Simulation summary

Task: estimate the r2SCAN+D3(BJ) result for a 2D sheet of FIrS [P3m1, No. 156] (2 ML) (remark: doubtful).
Answer: ionization energy 5.16 eV

Q: What does r2SCAN+D4 give for a (010)-oriented ordered Ba0.2Sr0.8O surface [C2/m, No. 12] (3.7 Å slab)?
A: The ionization energy is 3.26 eV.

Task: estimate the TASK result for a (110)-oriented CaGaI3 surface [C2/m, No. 12] (6.5 Å slab).
Answer: ionization energy 6.36 eV

Task: estimate the r2SCAN+SOC result for a (11-20)-oriented F6HgKLi surface [P312, No. 149] (8.1 Å slab) (remark: doubtful: the cells may differ in a second way, such as a distortion that only some of them made, so their differences needn't come from the stated change).
Answer: ionization energy 7.92 eV

Task: estimate the HISS result for a (11-20)-oriented Cl6HgRbTl surface [P312, No. 149] (3.4 Å slab).
Answer: ionization energy 8.67 eV

Task: estimate the LDA result for a (001)-oriented film of BaCaSn (approximately 10 Å thick).
Answer: ionization energy 2.61 eV

Q: What does rVV10 give for a sheet of NaH3O2 [Pbca] (1 layer)?
A: The ionization energy is 5.76 eV.

Task: estimate the HSE result for a (0001)-oriented Ba3C3N3Rh surface [P63/m, No. 176] (5.7 Å slab).
Answer: ionization energy 1.94 eV

Task: estimate the r²SCAN result for a (10-10)-oriented strontium nickelate surface [P63mc, No. 186] (9.3 Å slab).
Answer: ionization energy 4.49 eV

Task: estimate the HSEsol result for the (100) surface of ThAsS [P4/nmm] (7.9 Å film) (remark: doubtful: this k-mesh is coarse for a metal).
Answer: ionization energy 4.68 eV

Q: What does HISS give for the (010) surface of GaAl4PAs4 [Cm] (6.0 Å film)?
A: The ionization energy is 6.04 eV.

Task: estimate the r²SCAN result for the (110) surface of Mg2STe [I-42d] (8.6 Å film).
Answer: ionization energy 6.08 eV